Q: What does r2SCAN+rVV10 give for C12H19O4P (space group P21)?
A: The occupation n_2p per O atom is 4.9 and the VBM-referenced center of mass of the occupied O 2p partial DOS is -4.68 eV.

Q: What does r2SCAN meta-GGA give for the Mg-In-Al compound Mg8InAl2 (space group Imm2, No. 44)?
A: The occupation n_5s per In atom is 1.7, the centre of gravity of the occupied In 5s states with respect to the Fermi energy is -5.98 eV, the occupation n_5p per In atom is 3.9, the centre of gravity of the occupied In 5p states with respect to the Fermi energy is -2.47 eV, the occupation n_3p per Al atom is 3.7 and the centre of gravity of the occupied Al 3p states with respect to the Fermi energy is -2.45 eV.

Q: What does r2SCAN+rVV10 give for zinc manganese telluride (Zn4MnTe5) (space group P3m1, No. 156)?
A: The occupation n_5p per Te atom is 5.0 and the VBM-referenced center of mass of the occupied Te 5p partial DOS is -2.58 eV.

Task: estimate the r2SCAN meta-GGA result for the Sc-Mn-Al compound ScMn2Al (space group P4mm, No. 99).
Answer: occupation n_3d per Sc atom 2.0, centre of gravity of the occupied Sc 3d states with respect to the Fermi energy -1.30 eV, occupation n_3d per Mn atom 5.6, centre of gravity of the occupied Mn 3d states with respect to the Fermi energy -2.97 eV, occupation n_3p per Al atom 2.7 and centre of gravity of the occupied Al 3p states with respect to the Fermi energy -2.92 eV